formula  case  functional  remark  minimum Al–Al bond length [Å]  longest Al-Al bond distance [Å]  Al(surface)-O(adsorbate) bond distance [Å]
pristine aluminum (111) substrate  surface Al atom (bonded to 8 Al, and to 2 O of the adsorbate; 0.2 Å above the adsorbate-free surface's top heavy atom) beside reacted O2 (split into 2 × O (on Al)), coverage 0.91 per nm²  r2SCAN+rVV10  other products may be lower  2.77  3.00  1.82